First-principles data

Task: estimate the r2SCAN+rVV10 result for the reaction Sn-O + HBr → Sn-Br + H-O of one molecule with one Sn-O bond in SnO2 in non-crystalline form (at one 2.06 Å bond picked as typical, with the attacked Sn bonded to 5 O, and the leaving O to 3 Sn at angles of 119° and 131° to the bond) (remark: this method missed its lab check on reaction energies; a learned potential made the glass; other bonds change too; the search is unsure in glasses with a metal; the molecule falls apart with no barrier).
Answer: Δ_rG at 25 °C and gas partial pressures of 1 bar each 3.50 eV, Δ_rG at 400 °C and gas partial pressures of 1 bar each 4.15 eV and Δ_rG at 900 °C and gas partial pressures of 1 bar each 4.99 eV

Q: What does r2SCAN+rVV10 give for the reaction Si-O + HBr → Si-Br + H-O of one molecule with one Si-O bond in Si4O5N2 in non-crystalline form (at one 1.64 Å bond picked for a low transition state and for a low product, with the attacked Si bonded to 3 O and 1 N, and the leaving O to 2 Si at an angle of 94° to the bond) (remark: this method missed its lab check on reaction energies; a learned potential made the glass)?
A: The Δ_rG at 25 °C and gas partial pressures of 1 bar each is 0.13 eV, the Δ_rG at 400 °C and gas partial pressures of 1 bar each is 0.70 eV and the Δ_rG at 900 °C and gas partial pressures of 1 bar each is 1.44 eV.

Q: What does r2SCAN+rVV10 give for the reaction Se-Se + CH3OH → Se-OCH3 + H-Se of one molecule with one Se-Se bond in GeSe2 in non-crystalline form (at one 2.38 Å bond picked for a low transition state, with the attacked Se bonded to 1 Ge and 1 Se, and the leaving Se to 1 Ge and 1 Se at an angle of 96° to the bond) (remark: this method missed its lab check on reaction energies; a learned potential made the glass; counted from a lower form of the glass)?
A: The Δ_rG at 25 °C and gas partial pressures of 1 bar each is 1.37 eV, the Δ_rG at 400 °C and gas partial pressures of 1 bar each is 2.01 eV and the Δ_rG at 900 °C and gas partial pressures of 1 bar each is 2.81 eV.

Task: estimate the r2SCAN+rVV10 result for the reaction Si-O + HBr → Si-Br + H-O of one molecule with one Si-O bond in amorphous MgSiO3 (at one 1.64 Å bond picked for a low transition state, with the attacked Si bonded to 4 O, and the leaving O to 1 Si and 2 Mg at angles of 116° and 134° to the bond) (remark: this method missed its lab check on reaction energies; a learned potential made the glass; other bonds change too; the search is unsure in glasses with a metal).
Answer: Δ_rG at 25 °C and gas partial pressures of 1 bar each 1.46 eV, Δ_rG at 400 °C and gas partial pressures of 1 bar each 2.03 eV and Δ_rG at 900 °C and gas partial pressures of 1 bar each 2.77 eV

Q: What does r2SCAN+rVV10 give for the reaction Zn-O + HCl → Zn-Cl + H-O of one molecule with one Zn-O bond in InGaZnO4 in non-crystalline form (at one 1.98 Å bond picked as typical, with the attacked Zn bonded to 4 O, and the leaving O to 3 Zn and 1 In at angles of 86°, 109° and 114° to the bond) (remark: this method missed its lab check on reaction energies; a learned potential made the glass; other bonds change too; the search is unsure in glasses with a metal; the molecule falls apart with no barrier; the attacked bond doesn't fully break; includes a lasting rearrangement of the glass)?
A: The Δ_rG at 25 °C and gas partial pressures of 1 bar each is 1.27 eV, the Δ_rG at 400 °C and gas partial pressures of 1 bar each is 1.87 eV and the Δ_rG at 900 °C and gas partial pressures of 1 bar each is 2.66 eV.

Task: estimate the r2SCAN+rVV10 result for the reaction Si-C + CH3OH → Si-OCH3 + H-C of one molecule with one Si-C bond in hydrogen-free silicon oxycarbide glass with 9 atomic percent carbon (simulated as Si42C10O64) (at one 1.95 Å bond picked as typical, with the attacked Si bonded to 2 O and 2 C, and the leaving C to 4 Si at angles of 96°, 103° and 127° to the bond) (remark: this method missed its lab check on reaction energies; the glass is a bond-switching model).
Answer: Δ_rG at 25 °C and gas partial pressures of 1 bar each 1.45 eV, Δ_rG at 400 °C and gas partial pressures of 1 bar each 2.24 eV and Δ_rG at 900 °C and gas partial pressures of 1 bar each 3.25 eV

Task: estimate the r2SCAN+rVV10 result for the reaction Te-O + H2O → Te-OH + H-O of one molecule with one Te-O bond in TeO2 in non-crystalline form (at one 2.02 Å bond picked as typical, with the attacked Te bonded to 4 O, and the leaving O to 2 Te at an angle of 119° to the bond) (remark: this method missed its lab check on reaction energies; a learned potential made the glass; the attacked bond doesn't fully break).
Answer: Δ_rG at 25 °C and gas partial pressures of 1 bar each 0.90 eV, Δ_rG at 400 °C and gas partial pressures of 1 bar each 1.53 eV and Δ_rG at 900 °C and gas partial pressures of 1 bar each 2.32 eV

Task: estimate the r2SCAN+rVV10 result for the reaction Zr-O + NH3 → Zr-NH2 + H-O of one molecule with one Zr-O bond in Zr2Al2O7 in non-crystalline form (at one 2.17 Å bond picked for a low transition state, with the attacked Zr bonded to 7 O, and the leaving O to 1 Al and 2 Zr at angles of 99° and 138° to the bond) (remark: this method missed its lab check on reaction energies; a learned potential made the glass; other bonds change too; the search is unsure in glasses with a metal; the attacked bond doesn't fully break).
Answer: Δ_rG at 25 °C and gas partial pressures of 1 bar each 1.25 eV, Δ_rG at 400 °C and gas partial pressures of 1 bar each 1.90 eV and Δ_rG at 900 °C and gas partial pressures of 1 bar each 2.71 eV

Task: estimate the r2SCAN+rVV10 result for the reaction Si-C + H2S → Si-SH + H-C of one molecule with one Si-C bond in hydrogenated amorphous silicon carbide (SiC:H) with 42% H (modelled as Si40C44H60) (at one 1.9 Å bond picked for a low transition state, with the attacked Si bonded to 4 C, and the leaving C to 4 Si at angles of 84°, 104° and 136° to the bond) (remark: this method missed its lab check on reaction energies; the glass is a bond-switching model).
Answer: Δ_rG at 25 °C and gas partial pressures of 1 bar each 1.29 eV, Δ_rG at 400 °C and gas partial pressures of 1 bar each 1.95 eV and Δ_rG at 900 °C and gas partial pressures of 1 bar each 2.79 eV

Q: What does r2SCAN+rVV10 give for the reaction Hf-O + NH3 → Hf-NH2 + H-O of one molecule with one Hf-O bond in Hf2Si2O5N2 in non-crystalline form (at one 2.33 Å bond picked as typical, with the attacked Hf bonded to 5 O and 2 N, and the leaving O to 1 Si and 2 Hf at angles of 87° and 108° to the bond) (remark: this method missed its lab check on reaction energies; a learned potential made the glass; other bonds change too; the search is unsure in glasses with a metal; the attacked bond doesn't fully break)?
A: The Δ_rG at 25 °C and gas partial pressures of 1 bar each is 1.50 eV, the Δ_rG at 400 °C and gas partial pressures of 1 bar each is 2.15 eV and the Δ_rG at 900 °C and gas partial pressures of 1 bar each is 2.98 eV.

Task: estimate the r2SCAN+rVV10 result for the reaction Si-O + H2S → Si-SH + H-O of one molecule with one Si-O bond in a-SiO2 with OH:Si = 1:6 (Si36O75H6 cell) (at one 1.61 Å bond picked as typical, with the attacked Si bonded to 4 O, and the leaving O to 2 Si at an angle of 156° to the bond) (remark: this method missed its lab check on reaction energies; the glass is a bond-switching model).
Answer: Δ_rG at 25 °C and gas partial pressures of 1 bar each 1.82 eV, Δ_rG at 400 °C and gas partial pressures of 1 bar each 2.41 eV and Δ_rG at 900 °C and gas partial pressures of 1 bar each 3.15 eV

Task: estimate the r2SCAN+rVV10 result for the reaction Ge-Ge + CH3OH → Ge-OCH3 + H-Ge of one molecule with one Ge-Ge bond in GeSe in non-crystalline form (at one 2.6 Å bond picked as typical, with the attacked Ge bonded to 3 Se and 1 Ge, and the leaving Ge to 2 Se and 1 Ge at angles of 94° and 103° to the bond) (remark: this method missed its lab check on reaction energies; a learned potential made the glass; the attacked bond doesn't fully break).
Answer: Δ_rG at 25 °C and gas partial pressures of 1 bar each 1.28 eV, Δ_rG at 400 °C and gas partial pressures of 1 bar each 2.00 eV and Δ_rG at 900 °C and gas partial pressures of 1 bar each 2.90 eV

Task: estimate the r2SCAN+rVV10 result for the reaction Hf-O + H2 → Hf-H + H-O of one molecule with one Hf-O bond in HfAl2O5 in non-crystalline form (at one 2.07 Å bond picked for a low product, with the attacked Hf bonded to 7 O, and the leaving O to 2 Al and 1 Hf at angles of 103° and 104° to the bond) (remark: this method missed its lab check on reaction energies; a learned potential made the glass; other bonds change too; the search is unsure in glasses with a metal; the attacked bond doesn't fully break).
Answer: Δ_rG at 25 °C and gas partial pressures of 1 bar each 1.07 eV, Δ_rG at 400 °C and gas partial pressures of 1 bar each 1.57 eV and Δ_rG at 900 °C and gas partial pressures of 1 bar each 2.24 eV

Q: What does r2SCAN+rVV10 give for the reaction Ge-O + HCl → Ge-Cl + H-O of one molecule with one Ge-O bond in GeO2 in non-crystalline form (at one 1.75 Å bond picked for a low transition state, with the attacked Ge bonded to 4 O, and the leaving O to 2 Ge at an angle of 119° to the bond) (remark: this method missed its lab check on reaction energies; a learned potential made the glass)?
A: The Δ_rG at 25 °C and gas partial pressures of 1 bar each is 0.11 eV, the Δ_rG at 400 °C and gas partial pressures of 1 bar each is 0.66 eV and the Δ_rG at 900 °C and gas partial pressures of 1 bar each is 1.36 eV.

Q: What does r2SCAN+rVV10 give for the reaction Sn-O + H2O → Sn-OH + H-O of one molecule with one Sn-O bond in amorphous ZnSnO3 (at one 2.03 Å bond picked as typical, with the attacked Sn bonded to 6 O, and the leaving O to 1 Zn and 2 Sn at angles of 106° and 128° to the bond) (remark: this method missed its lab check on reaction energies; a learned potential made the glass; other bonds change too; the search is unsure in glasses with a metal; the molecule falls apart with no barrier; the attacked bond doesn't fully break)?
A: The Δ_rG at 25 °C and gas partial pressures of 1 bar each is 1.15 eV, the Δ_rG at 400 °C and gas partial pressures of 1 bar each is 1.82 eV and the Δ_rG at 900 °C and gas partial pressures of 1 bar each is 2.69 eV.

Q: What does r2SCAN+rVV10 give for the reaction Si-C + HCl → Si-Cl + H-C of one molecule with one Si-C bond in a-SiOCN (11 at.% H, Si40O40N18C10H14 supercell) (at one 1.98 Å bond picked for a low transition state, with the attacked Si bonded to 3 O and 1 C, and the leaving C to 2 H and 2 Si at angles of 101°, 102° and 140° to the bond) (remark: this method missed its lab check on reaction energies; the glass is a bond-switching model; includes a lasting rearrangement of the glass)?
A: The Δ_rG at 25 °C and gas partial pressures of 1 bar each is -2.18 eV, the Δ_rG at 400 °C and gas partial pressures of 1 bar each is -1.64 eV and the Δ_rG at 900 °C and gas partial pressures of 1 bar each is -0.93 eV.